Calculated properties

Q: What does r2SCAN + T-matrix and Boltzmann transport give for interstitial Au in diamond cubic Si [Fd-3m] (charge +1, no free-carrier scattering) (remark: this method missed its lab check on dopants that give free carriers; rough, as an atom is too loosely held to be harmonic)?
A: The threshold defect concentration (lowering the lattice thermal conductivity at 300 K by 10%) is 1.4e+18 cm⁻³ and the threshold defect concentration (lowering the lattice thermal conductivity at 300 K by 50%) is 2.8e+19 cm⁻³.

Q: What does PBEsol (partly with r2SCAN force constants) + T-matrix and Boltzmann transport give for Br on a lattice site in diamond-cubic Ge (defects of charge +1, ignoring scattering from mobile carriers) (remark: the same calculation in r2SCAN missed its lab check on dopants that give free carriers; rough, as its electronic state depends on the k-points; the host's gap nearly or wholly closes in this functional)?
A: The threshold defect concentration (lowering the lattice thermal conductivity at 300 K by 10%) is 5.2e+18 cm⁻³ and the threshold defect concentration (lowering the lattice thermal conductivity at 300 K by 50%) is 9.8e+19 cm⁻³.

Task: estimate the HSE06 (partly with r2SCAN force constants) + T-matrix and Boltzmann transport result for Bi replacing Ge in zincblende Ge0.5Si0.5 (ordered structure, +1 charge state, electron-phonon scattering neglected) (remark: the same calculation in r2SCAN missed its lab check on dopants that give free carriers; the real, disordered material conducts heat much less well).
Answer: threshold defect concentration (lowering the lattice thermal conductivity at 300 K by 10%) 1.1e+18 cm⁻³ and threshold defect concentration (lowering the lattice thermal conductivity at 300 K by 50%) 3.4e+19 cm⁻³

Q: What does PBEsol (partly with r2SCAN force constants) + T-matrix and Boltzmann transport give for Sc replacing C in beta-CSi (charge state +3, Sc relaxed off-center, resembling an interstitial–vacancy pair, free-carrier scattering neglected) (remark: the same calculation in r2SCAN missed its lab check on dopants that give free carriers; the defect's scattering is probably a little low; from a small supercell, whose images affect the defect strongly)?
A: The threshold defect concentration (lowering the lattice thermal conductivity at 300 K by 10%) is 2.3e+18 cm⁻³ and the threshold defect concentration (lowering the lattice thermal conductivity at 300 K by 50%) is 3.2e+19 cm⁻³.

Q: What does HSE06 (partly with r2SCAN force constants) + T-matrix and Boltzmann transport give for Zr replacing Zn in zincite (OZn) (q = +2, without phonon-carrier scattering, orientational average) (remark: the same calculation in r2SCAN missed its lab check on dopants that give free carriers; the defect's scattering is probably a little low; the change in the bonds probably reaches beyond the atoms calculated)?
A: The threshold defect concentration (lowering the lattice thermal conductivity at 300 K by 10%) is 9.7e+18 cm⁻³ and the threshold defect concentration (lowering the lattice thermal conductivity at 300 K by 50%) is 2.1e+20 cm⁻³.

Task: estimate the r2SCAN + T-matrix and Boltzmann transport result for Zr replacing Al in alpha-Al2O3 (q = +1, without phonon-carrier scattering, orientational average) (remark: this method missed its lab check on dopants that give free carriers; the defect's scattering is probably a little low).
Answer: threshold defect concentration (lowering the lattice thermal conductivity at 300 K by 10%) 2.1e+19 cm⁻³ and threshold defect concentration (lowering the lattice thermal conductivity at 300 K by 50%) 4e+20 cm⁻³

Q: What does HSE06 (partly with r2SCAN force constants) + T-matrix and Boltzmann transport give for C on In's site in bixbyite In2O3 [Ia-3] (C2-symmetric In site, charge +1, C relaxed off the site, like an interstitial beside a vacancy, no free-carrier scattering) (remark: the same calculation in r2SCAN missed its lab check on dopants that give free carriers; the defect's scattering is probably a little low; rough, as an atom is too loosely held to be harmonic)?
A: The threshold defect concentration (lowering the lattice thermal conductivity at 300 K by 10%) is 1.7e+19 cm⁻³ and the threshold defect concentration (lowering the lattice thermal conductivity at 300 K by 50%) is 3e+20 cm⁻³.

Q: What does HSE06 (partly with r2SCAN force constants) + T-matrix and Boltzmann transport give for Si replacing Al in zincblende AlAs [F-43m] (defects of charge +1, ignoring scattering from mobile carriers) (remark: the same calculation in r2SCAN missed its lab check on dopants that give free carriers; the defect's scattering is probably a little low)?
A: The threshold defect concentration (lowering the lattice thermal conductivity at 300 K by 10%) is 2.7e+19 cm⁻³ and the threshold defect concentration (lowering the lattice thermal conductivity at 300 K by 50%) is 4.6e+20 cm⁻³.

Task: estimate the r2SCAN + T-matrix and Boltzmann transport result for Si on B's site in cubic BAs [F-43m] (charge +1, no free-carrier scattering) (remark: this method missed its lab check on dopants that give free carriers).
Answer: threshold defect concentration (lowering the lattice thermal conductivity at 300 K by 10%) 1.2e+18 cm⁻³ and threshold defect concentration (lowering the lattice thermal conductivity at 300 K by 50%) 1.5e+19 cm⁻³

Task: estimate the HSE06 (partly with r2SCAN force constants) + T-matrix and Boltzmann transport result for Sb replacing Si in β-N4Si3 (q = +1, without phonon-carrier scattering, orientational average) (remark: the same calculation in r2SCAN missed its lab check on dopants that give free carriers; the defect's scattering is probably a little low; may not be converged in the phonon mesh; this method makes the pure crystal's conductivity far too high; a defect's relative effect may be much too large).
Answer: threshold defect concentration (lowering the lattice thermal conductivity at 300 K by 10%) 2.5e+18 cm⁻³ and threshold defect concentration (lowering the lattice thermal conductivity at 300 K by 50%) 4.2e+19 cm⁻³

Task: estimate the PBEsol (partly with r2SCAN force constants) + T-matrix and Boltzmann transport result for Ce on a lattice site in diamond (C) (defects of charge +2, ignoring scattering from mobile carriers) (remark: the same calculation in r2SCAN missed its lab check on dopants that give free carriers; from a small supercell, whose images affect the defect strongly).
Answer: threshold defect concentration (lowering the lattice thermal conductivity at 300 K by 10%) 9e+17 cm⁻³ and threshold defect concentration (lowering the lattice thermal conductivity at 300 K by 50%) 1.3e+19 cm⁻³

Q: What does PBEsol (partly with r2SCAN force constants) + T-matrix and Boltzmann transport give for an O interstitial defect in w-AlN (q = -2, without phonon-carrier scattering, orientational average) (remark: the same calculation in r2SCAN missed its lab check on dopants that give free carriers; the defect's scattering is probably a little low)?
A: The threshold defect concentration (lowering the lattice thermal conductivity at 300 K by 10%) is 2.5e+18 cm⁻³ and the threshold defect concentration (lowering the lattice thermal conductivity at 300 K by 50%) is 3.7e+19 cm⁻³.

Q: What does PBEsol (partly with r2SCAN force constants) + T-matrix and Boltzmann transport give for a H interstitial defect in MgO [Fm-3m] (defects of charge +1, ignoring scattering from mobile carriers) (remark: the same calculation in r2SCAN missed its lab check on dopants that give free carriers; the defect's scattering is probably a little low)?
A: The threshold defect concentration (lowering the lattice thermal conductivity at 300 K by 10%) is 3.5e+19 cm⁻³ and the threshold defect concentration (lowering the lattice thermal conductivity at 300 K by 50%) is 5.2e+20 cm⁻³.

Q: What does PBEsol (partly with r2SCAN force constants) + T-matrix and Boltzmann transport give for Al on Zn's site in ZnInGaO4 [R3m] (ordered model, charge +1, no free-carrier scattering, averaged over directions) (remark: the same calculation in r2SCAN missed its lab check on dopants that give free carriers; the defect's scattering is probably a little low; the real, disordered material conducts heat much less well)?
A: The threshold defect concentration (lowering the lattice thermal conductivity at 300 K by 10%) is 1.2e+20 cm⁻³.

Task: estimate the HSE06 (partly with r2SCAN force constants) + T-matrix and Boltzmann transport result for a vacant P lattice site in cubic GaP (defects of charge +1, ignoring scattering from mobile carriers) (remark: the same calculation in r2SCAN missed its lab check on dopants that give free carriers; the defect's scattering is probably a little low; a lower structure may have been missed; this charge state may not be the stable one; rough, as an atom is too loosely held to be harmonic).
Answer: threshold defect concentration (lowering the lattice thermal conductivity at 300 K by 10%) 5.9e+17 cm⁻³ and threshold defect concentration (lowering the lattice thermal conductivity at 300 K by 50%) 1.1e+19 cm⁻³

Q: What does r2SCAN + T-matrix and Boltzmann transport give for Ge on As's site in zinc-blende InAs [F-43m] (charge -1, no free-carrier scattering) (remark: this method missed its lab check on dopants that give free carriers; the defect's scattering is probably a little low; the change in the bonds probably reaches beyond the atoms calculated; the host's gap nearly or wholly closes in this functional)?
A: The threshold defect concentration (lowering the lattice thermal conductivity at 300 K by 10%) is 9e+19 cm⁻³.

Task: estimate the HSE06 (partly with r2SCAN force constants) + T-matrix and Boltzmann transport result for Pt replacing In in zincblende InP (defects of charge -1, ignoring scattering from mobile carriers) (remark: the same calculation in r2SCAN missed its lab check on dopants that give free carriers; the defect's scattering is probably a little low; rough, as its electronic state depends on the k-points; the force constants are rough).
Answer: threshold defect concentration (lowering the lattice thermal conductivity at 300 K by 10%) 1e+18 cm⁻³ and threshold defect concentration (lowering the lattice thermal conductivity at 300 K by 50%) 2e+19 cm⁻³

Task: estimate the r2SCAN + T-matrix and Boltzmann transport result for B replacing Be in wurtzite BeO [P6_3mc] (q = +1, without phonon-carrier scattering, orientational average) (remark: this method missed its lab check on dopants that give free carriers; the defect's scattering is probably a little low).
Answer: threshold defect concentration (lowering the lattice thermal conductivity at 300 K by 10%) 2.2e+19 cm⁻³ and threshold defect concentration (lowering the lattice thermal conductivity at 300 K by 50%) 4.2e+20 cm⁻³

Q: What does HSE06 (partly with r2SCAN force constants) + T-matrix and Boltzmann transport give for P replacing O in monoclinic HfO2 (3-fold O site, q = +5, relaxed to an off-site P_i–V_O-like geometry, no phonon–carrier scattering, isotropic average) (remark: the same calculation in r2SCAN missed its lab check on dopants that give free carriers; the defect's scattering is probably a little low; the host's anharmonic force constants fit less well than usual)?
A: The threshold defect concentration (lowering the lattice thermal conductivity at 300 K by 10%) is 1.8e+19 cm⁻³ and the threshold defect concentration (lowering the lattice thermal conductivity at 300 K by 50%) is 2.7e+20 cm⁻³.

Task: estimate the r2SCAN + T-matrix and Boltzmann transport result for Ni replacing B in BN [F-43m] (neutral defect with 3 unpaired electrons) (remark: this method missed its lab check; leaves out scattering by the defect's spin or reorientation).
Answer: threshold defect concentration (lowering the lattice thermal conductivity at 300 K by 10%) 3.7e+18 cm⁻³ and threshold defect concentration (lowering the lattice thermal conductivity at 300 K by 50%) 7.3e+19 cm⁻³

Task: estimate the PBEsol (partly with r2SCAN force constants) + T-matrix and Boltzmann transport result for H on O's site in α-Ga2O3 [R-3c] (charge +1, no free-carrier scattering, averaged over directions) (remark: the same calculation in r2SCAN missed its lab check on dopants that give free carriers; the defect's scattering is probably a little low).
Answer: threshold defect concentration (lowering the lattice thermal conductivity at 300 K by 10%) 1.7e+20 cm⁻³

Q: What does r2SCAN + T-matrix and Boltzmann transport give for Mo on Sn's site in rutile SnO2 [P42/mnm] (charge +2, no free-carrier scattering, averaged over directions) (remark: this method missed its lab check on dopants that give free carriers; the defect's scattering is probably a little low; the change in the bonds probably reaches beyond the atoms calculated)?
A: The threshold defect concentration (lowering the lattice thermal conductivity at 300 K by 10%) is 2.3e+19 cm⁻³ and the threshold defect concentration (lowering the lattice thermal conductivity at 300 K by 50%) is 3.5e+20 cm⁻³.

Q: What does PBEsol (partly with r2SCAN force constants) + T-matrix and Boltzmann transport give for a N interstitial defect in zincblende AsGa (defects of charge -1, ignoring scattering from mobile carriers) (remark: the same calculation in r2SCAN missed its lab check on dopants that give free carriers; the defect's scattering is probably a little low; from a small supercell, whose images affect the defect strongly; rough, as it relaxed to another structure than r2SCAN's; that move may be an artifact of one k-point; rough, as its distortion may be an artifact of one k-point)?
A: The threshold defect concentration (lowering the lattice thermal conductivity at 300 K by 10%) is 4.5e+18 cm⁻³ and the threshold defect concentration (lowering the lattice thermal conductivity at 300 K by 50%) is 9e+19 cm⁻³.

Task: estimate the HSE06 (partly with r2SCAN force constants) + T-matrix and Boltzmann transport result for Sn replacing Zn in zincblende SeZn (defects of charge +2, ignoring scattering from mobile carriers) (remark: the same calculation in r2SCAN missed its lab check on dopants that give free carriers; the defect's scattering is probably a little low; the change in the bonds probably reaches beyond the atoms calculated).
Answer: threshold defect concentration (lowering the lattice thermal conductivity at 300 K by 10%) 3.6e+19 cm⁻³ and threshold defect concentration (lowering the lattice thermal conductivity at 300 K by 50%) 5.5e+20 cm⁻³

Q: What does r2SCAN + T-matrix and Boltzmann transport give for interstitial Al in wurtzite GaN [P63mc] (charge +3, no free-carrier scattering, averaged over directions) (remark: this method missed its lab check on dopants that give free carriers; the defect's scattering is probably a little low)?
A: The threshold defect concentration (lowering the lattice thermal conductivity at 300 K by 10%) is 2.4e+18 cm⁻³ and the threshold defect concentration (lowering the lattice thermal conductivity at 300 K by 50%) is 3.3e+19 cm⁻³.

Q: What does HSE06 (partly with r2SCAN force constants) + T-matrix and Boltzmann transport give for a vacancy on P's site in zinc-blende AlP [F-43m] (charge +1, no free-carrier scattering) (remark: the same calculation in r2SCAN missed its lab check on dopants that give free carriers; the defect's scattering is probably a little low; a lower structure may have been missed; this charge state may not be the stable one; rough, as an atom is too loosely held to be harmonic)?
A: The threshold defect concentration (lowering the lattice thermal conductivity at 300 K by 10%) is 1.9e+18 cm⁻³ and the threshold defect concentration (lowering the lattice thermal conductivity at 300 K by 50%) is 3.6e+19 cm⁻³.